First-principles data

* GaB₅As₆ (Pmm2, no. 25): MACE-MPA-0 (machine-learned potential) volume 15 Å³/atom